Calculated properties

Task: estimate the r2SCAN ΔSCF result for carbon replacing boron complexed with silicon replacing boron in h-boron nitride (at the measured lattice, charge 0, atom: Si with 3 N at 1.75 to 1.82 Å, part of the defect) (remark: such values missed their lab check; the frozen core may make Si's shifts 10 to 20% too large).
Answer: initial-state part of the Si 2p shift (relative to Si on B's site at charge +1) -3.06 eV

Q: What does PBEsol ΔSCF on HSE06 geometries give for a Si atom (bonded to 2 O at 1.62 to 1.66 Å and 2 Si at 2.37 to 2.42 Å; 3.8 Å from the defect's centre; 2.1 Å into the Si from the interface) at a Si vacancy (charge -1; spin moment 1 μB; 2.1 Å into the Si from the interface) in a stack of SiO2/Si(001) stack stretched biaxially by 1.5% (remark: atoms' shifts narrowly missed their lab check; one small model of the interface; atoms move off their sites; the frozen core made Si's shifts 12% too large in test molecules)?
A: The initial-state part of the Si 2p shift (relative to the same atom without the defect) is 0.18 eV and the final-state (screening) part of the Si 2p shift (relative to the same atom without the defect) is 0.29 eV.